First-principles data

Crystal & Symmetry & Functional & Density ρ [g/cc] & Average nearest-neighbor distance ⟨d$_{NN}$⟩ [Å] & Cell parameter a [Å] & Cell length c [Å] & Average distance from the Cs site to its 18 nearest neighbors [Å] \\
\hline
CsTlZn$_2$P$_2$ & P$\bar{3}$m1, No. 164 & PBEsol & 5.878 & 2.720 & 4.041 & 10.59 & 3.819 \\